{"compound": "KAg2P4", "space_group": "I4/mmm", "method": "r2SCAN", "density [g/cm³]": 4.03, "energy above competing phases [meV/atom]": 92, "cohesive energy [eV/atom]": 3.05, "states at Fermi level [per eV per atom]": 0.22}
{"compound": "K₃AuC₁₄", "space_group": "No. 3", "method": "PBEsol", "formation energy [eV per atom]": 0.01}
{"compound": "InTaS₂", "space_group": "No. 187", "method": "rev-vdW-DF2", "formation energy [eV per atom]": -0.95}
{"compound": "MgZn(OH)₄", "space_group": "No. 10", "method": "r2SCAN+rVV10", "hole mass in the heaviest direction [mₑ]": 4.28, "holes' distance to the next band at their edge [eV]": 1.01, "electrons' least distance to the next band, among the states near their edge [eV]": 3.99, "holes' least distance to the next band, among the states near their edge [eV]": 0.43, "mean hole mass within the layers [mₑ]": 1.17}